DFT results

HSE06 with spin–orbit coupling gives hole carriers in orthorhombic TaNiTe5 (Cmcm) a thermopower at 600 K for a doping level of 1e+18 cm⁻³ of -3 uV/K, a thermopower at 600 K for a doping level of 1e+19 cm⁻³ of -3 uV/K and a thermopower at 600 K for a doping level of 1e+20 cm⁻³ of -3 uV/K. HSE06 with spin–orbit coupling predicts that hole carriers in orthorhombic Cs2Pd3S4 (Fmmm) has a thermopower at 600 K for a doping level of 1e+18 cm⁻³ of 737 uV/K, a thermopower at 600 K for a doping level of 1e+19 cm⁻³ of 538 uV/K, a thermopower at 600 K for a doping level of 1e+20 cm⁻³ of 340 uV/K and a thermopower at 600 K for a doping level of 1e+21 cm⁻³ of 140 uV/K. HSE06 with spin–orbit coupling predicts that electron transport in hexagonal LaCl3 has a thermopower at 600 K for a doping level of 1e+18 cm⁻³ of -620 uV/K, a thermopower at 600 K for a doping level of 1e+19 cm⁻³ of -422 uV/K, a thermopower at 600 K for a doping level of 1e+20 cm⁻³ of -231 uV/K and a thermopower at 600 K for a doping level of 1e+21 cm⁻³ of -89 uV/K. HSE06 with spin–orbit coupling predicts that hole carriers in cubic InF3 (Pm-3m) has a thermopower at 600 K for a doping level of 1e+21 cm⁻³ of 178 uV/K. HSE06 with spin–orbit coupling predicts that hole carriers in rhombohedral ZnSnO3 (R-3c) has a thermopower at 600 K for a doping level of 1e+18 cm⁻³ of 808 uV/K, a thermopower at 600 K for a doping level of 1e+19 cm⁻³ of 610 uV/K, a thermopower at 600 K for a doping level of 1e+20 cm⁻³ of 412 uV/K and a thermopower at 600 K for a doping level of 1e+21 cm⁻³ of 217 uV/K. HSE06 with spin–orbit coupling gives holes in Ba5Ta2O9(O2) (C2/c) a thermopower at 600 K for a doping level of 1e+18 cm⁻³ of 708 uV/K, a thermopower at 600 K for a doping level of 1e+19 cm⁻³ of 509 uV/K, a thermopower at 600 K for a doping level of 1e+20 cm⁻³ of 310 uV/K and a thermopower at 600 K for a doping level of 1e+21 cm⁻³ of 106 uV/K. HSE06 with spin–orbit coupling predicts that electrons in Sb2SiTe4 (R-3m) has a thermopower at 600 K for a doping level of 1e+18 cm⁻³ of -5 uV/K. HSE06 with spin–orbit coupling predicts that holes in BaAgBiTe3 (P21/m) has a thermopower at 600 K for a doping level of 1e+21 cm⁻³ of 35 uV/K. HSE06 with spin–orbit coupling gives hole carriers in monoclinic La2O2(O2) (C2/m) a thermopower at 600 K for a doping level of 1e+18 cm⁻³ of 831 uV/K, a thermopower at 600 K for a doping level of 1e+19 cm⁻³ of 633 uV/K, a thermopower at 600 K for a doping level of 1e+20 cm⁻³ of 435 uV/K and a thermopower at 600 K for a doping level of 1e+21 cm⁻³ of 240 uV/K. r2SCAN with spin–orbit coupling predicts that electron transport in orthorhombic Hf2CuGe4 (Cmcm) (remark: The undoped crystal's own electrons and holes change the coefficient by 10 μV/K or more up to 10²⁰ per cm³ at 300 K, up to 10²¹ at 600 K and up to 10²¹ at 900 K, and the second set's often at heavier doping and lower temperature too. Those values, of which some even have their sign reversed, hang on the overlap, and on giving electrons and holes the same relaxation time) has a thermopower at 600 K for a doping level of 1e+18 cm⁻³ of 9 uV/K, a thermopower at 600 K for a doping level of 1e+19 cm⁻³ of 9 uV/K and a thermopower at 600 K for a doping level of 1e+20 cm⁻³ of 9 uV/K. HSE06 with spin–orbit coupling predicts that holes in BaNi2S4 (P21/m) has a thermopower at 600 K for a doping level of 1e+18 cm⁻³ of 708 uV/K, a thermopower at 600 K for a doping level of 1e+19 cm⁻³ of 510 uV/K, a thermopower at 600 K for a doping level of 1e+20 cm⁻³ of 314 uV/K and a thermopower at 600 K for a doping level of 1e+21 cm⁻³ of 137 uV/K. r2SCAN with spin–orbit coupling predicts that hole carriers in orthorhombic BaCaMgBi2 (Cmc2_1) (remark: The undoped crystal's own electrons and holes change the coefficient by 10 μV/K or more up to 10¹⁸ per cm³ at 300 K, up to 10¹⁹ at 600 K and up to 10²⁰ at 900 K, and the second set's often at heavier doping and lower temperature too. Those values, of which some even have their sign reversed, hang on the gap, and on giving electrons and holes the same relaxation time. r2SCAN usually makes a gap too narrow. HSE06 gives these bands a gap of 0.11 eV) has a thermopower at 600 K for a doping level of 1e+18 cm⁻³ of 16 uV/K. r2SCAN with spin–orbit coupling gives hole carriers in margarite (CaAl4Si2O10(OH)2) (remark: The holes are so heavy that they may hop rather than move in bands, which the calculation assumes) a thermopower at 600 K for a doping level of 1e+18 cm⁻³ of 814 uV/K, a thermopower at 600 K for a doping level of 1e+19 cm⁻³ of 616 uV/K, a thermopower at 600 K for a doping level of 1e+20 cm⁻³ of 417 uV/K and a thermopower at 600 K for a doping level of 1e+21 cm⁻³ of 215 uV/K. r2SCAN with spin–orbit coupling gives holes in LaAs2P3 (P21/m) (remark: The undoped crystal's own electrons and holes change the coefficient by 10 μV/K or more up to 10²⁰ per cm³ at 300 K, up to 10²⁰ at 600 K and up to 10²⁰ at 900 K, and the second set's often at heavier doping and lower temperature too. Those values, of which some even have their sign reversed, hang on the overlap, and on giving electrons and holes the same relaxation time. r2SCAN can close a real gap. HSE06 gives these bands a gap of 0.09 eV) a thermopower at 600 K for a doping level of 1e+18 cm⁻³ of -1 uV/K. r2SCAN with spin–orbit coupling gives holes in Pb5I2F8 (R3m) a thermopower at 600 K for a doping level of 1e+18 cm⁻³ of 557 uV/K, a thermopower at 600 K for a doping level of 1e+19 cm⁻³ of 360 uV/K, a thermopower at 600 K for a doping level of 1e+20 cm⁻³ of 169 uV/K and a thermopower at 600 K for a doping level of 1e+21 cm⁻³ of 84 uV/K. HSE06 with spin–orbit coupling gives hole carriers in orthorhombic BaSr3Ge2 (Pmc2_1) a thermopower at 600 K for a doping level of 1e+21 cm⁻³ of 84 uV/K. HSE06 with spin–orbit coupling gives hole carriers in tetragonal HfGeTe (P4/nmm) a thermopower at 600 K for a doping level of 1e+18 cm⁻³ of 2 uV/K, a thermopower at 600 K for a doping level of 1e+19 cm⁻³ of 2 uV/K, a thermopower at 600 K for a doping level of 1e+20 cm⁻³ of 2 uV/K and a thermopower at 600 K for a doping level of 1e+21 cm⁻³ of 0 uV/K. HSE06 with spin–orbit coupling predicts that hole carriers in rhombohedral Li2BaCd2Ge2 (R-3m) has a thermopower at 600 K for a doping level of 1e+21 cm⁻³ of -3 uV/K. r2SCAN with spin–orbit coupling gives electrons in Sn2Sb2Te5 (P-3m1) (remark: The undoped crystal's own electrons and holes change the coefficient by 10 μV/K or more up to 10¹⁸ per cm³ at 300 K, up to 10¹⁹ at 600 K and up to 10²⁰ at 900 K, and the second set's often at heavier doping and lower temperature too. Those values, of which some even have their sign reversed, hang on the gap, and on giving electrons and holes the same relaxation time. r2SCAN usually makes a gap too narrow. HSE06 gives these bands a gap of 0.15 eV) a thermopower at 600 K for a doping level of 1e+19 cm⁻³ of 16 uV/K, a thermopower at 600 K for a doping level of 1e+20 cm⁻³ of -136 uV/K and a thermopower at 600 K for a doping level of 1e+21 cm⁻³ of -98 uV/K. r2SCAN with spin–orbit coupling gives hole carriers in tetradymite Bi2Te2S (remark: The undoped crystal's own electrons and holes change the coefficient by 10 μV/K or more up to 10¹⁸ per cm³ at 300 K, up to 10¹⁹ at 600 K and up to 10²⁰ at 900 K, and the second set's often at heavier doping and lower temperature too. Those values, of which some even have their sign reversed, hang on the gap, and on giving electrons and holes the same relaxation time. r2SCAN usually makes a gap too narrow. HSE06 gives these bands a gap of 0.18 eV) a thermopower at 600 K for a doping level of 1e+18 cm⁻³ of -20 uV/K. r2SCAN with spin–orbit coupling predicts that hole carriers in tetragonal Ru4Al3B2 (P4/mmm) (remark: The undoped crystal's own electrons and holes change the coefficient by 10 μV/K or more up to 10²¹ per cm³ at 300 K, up to 10²¹ at 600 K and up to 10²¹ at 900 K, and the second set's often at heavier doping and lower temperature too. Those values hang on the overlap, and on giving electrons and holes the same relaxation time. r2SCAN can close a real gap. HSE06 gives these bands no gap) has a thermopower at 600 K for a doping level of 1e+18 cm⁻³ of 4 uV/K, a thermopower at 600 K for a doping level of 1e+19 cm⁻³ of 4 uV/K, a thermopower at 600 K for a doping level of 1e+20 cm⁻³ of 4 uV/K and a thermopower at 600 K for a doping level of 1e+21 cm⁻³ of 4 uV/K. r2SCAN with spin–orbit coupling gives hole carriers in hexagonal SrIn2N2 (P6_3/mmc) (remark: The undoped crystal's own electrons and holes change the coefficient by 10 μV/K or more up to 10¹⁹ per cm³ at 900 K, and the second set's often at heavier doping and lower temperature too. Those values hang on the gap, and on giving electrons and holes the same relaxation time. r2SCAN usually makes a gap too narrow. HSE06 gives these bands a gap of 1.12 eV) a thermopower at 600 K for a doping level of 1e+21 cm⁻³ of 69 uV/K. HSE06 with spin–orbit coupling predicts that electron transport in trigonal LaHfTaO6 (P-31c) has a thermopower at 600 K for a doping level of 1e+18 cm⁻³ of -802 uV/K, a thermopower at 600 K for a doping level of 1e+19 cm⁻³ of -604 uV/K, a thermopower at 600 K for a doping level of 1e+20 cm⁻³ of -406 uV/K and a thermopower at 600 K for a doping level of 1e+21 cm⁻³ of -210 uV/K. r2SCAN with spin–orbit coupling predicts that electron transport in hexagonal Pt3In2 (P6_3/mmc) (remark: The undoped crystal's own electrons and holes change the coefficient by 10 μV/K or more up to 10²¹ per cm³ at 300 K, up to 10²¹ at 600 K and up to 10²¹ at 900 K, and the second set's often at heavier doping and lower temperature too. Those values, of which some even have their sign reversed, hang on the overlap, and on giving electrons and holes the same relaxation time) has a thermopower at 600 K for a doping level of 1e+19 cm⁻³ of -1 uV/K. HSE06 with spin–orbit coupling gives electrons in quartz-type BAsO4 (P3121) a thermopower at 600 K for a doping level of 1e+21 cm⁻³ of -32 uV/K. r2SCAN with spin–orbit coupling predicts that electrons in Zn2InGaO5 (P63/mmc) has a thermopower at 600 K for a doping level of 1e+20 cm⁻³ of -67 uV/K. HSE06 with spin–orbit coupling predicts that hole carriers in rhombohedral Ca4NiO6 (R-3c) (remark: The holes are so heavy that they may hop rather than move in bands, which the calculation assumes) has a thermopower at 600 K for a doping level of 1e+18 cm⁻³ of 836 uV/K, a thermopower at 600 K for a doping level of 1e+19 cm⁻³ of 637 uV/K, a thermopower at 600 K for a doping level of 1e+20 cm⁻³ of 439 uV/K and a thermopower at 600 K for a doping level of 1e+21 cm⁻³ of 241 uV/K. HSE06 with spin–orbit coupling gives electron transport in monoclinic YSnF7 (P2_1/c) a thermopower at 600 K for a doping level of 1e+21 cm⁻³ of -38 uV/K. HSE06 with spin–orbit coupling predicts that hole carriers in tetragonal BaNbO2N (P4mm) has a thermopower at 600 K for a doping level of 1e+18 cm⁻³ of 843 uV/K, a thermopower at 600 K for a doping level of 1e+19 cm⁻³ of 644 uV/K, a thermopower at 600 K for a doping level of 1e+20 cm⁻³ of 447 uV/K and a thermopower at 600 K for a doping level of 1e+21 cm⁻³ of 255 uV/K. DFT-HSE06 gives electron transport in hexagonal SmIr3B2 (P6/mmm) a thermopower at 600 K for a doping level of 1e+18 cm⁻³ of -10 uV/K, a thermopower at 600 K for a doping level of 1e+19 cm⁻³ of -10 uV/K, a thermopower at 600 K for a doping level of 1e+20 cm⁻³ of -10 uV/K and a thermopower at 600 K for a doping level of 1e+21 cm⁻³ of -10 uV/K. HSE06 with spin–orbit coupling predicts that holes in AgCuHgSiS4 (I-4) has a thermopower at 600 K for a doping level of 1e+18 cm⁻³ of 764 uV/K, a thermopower at 600 K for a doping level of 1e+19 cm⁻³ of 566 uV/K, a thermopower at 600 K for a doping level of 1e+20 cm⁻³ of 370 uV/K and a thermopower at 600 K for a doping level of 1e+21 cm⁻³ of 187 uV/K. r2SCAN with spin–orbit coupling gives electrons in Sn3SeS3 (P21/m) (remark: The undoped crystal's own electrons and holes change the coefficient by 10 μV/K or more up to 10¹⁹ per cm³ at 300 K, up to 10²⁰ at 600 K and up to 10²⁰ at 900 K, and the second set's often at heavier doping and lower temperature too. Those values, of which some even have their sign reversed, hang on the overlap, and on giving electrons and holes the same relaxation time. r2SCAN can close a real gap. HSE06 gives these bands a gap of 0.20 eV) a thermopower at 600 K for a doping level of 1e+19 cm⁻³ of -9 uV/K.